Computed values

ZnInGaO4 (indium gallium zinc oxide) (R3m, No. 160), point defect Sc_Zn, ordered host, 1×10²⁰ defects per cm³ in charge state +1, excluding free-carrier scattering
functional: HSE06 (partly with r2SCAN force constants) + T-matrix and Boltzmann transport
remark: the same calculation in r2SCAN missed its lab check on dopants that give free carriers; the defect's scattering is probably a little low; the real, disordered material conducts heat much less well
average phonon-defect scattering rate at 1 THz due to force-constant changes only: 0.037 ns⁻¹
average phonon-defect scattering rate at 1.5 THz due to force-constant changes only: 0.22 ns⁻¹
average phonon-defect scattering rate at 2 THz due to force-constant changes only: 0.81 ns⁻¹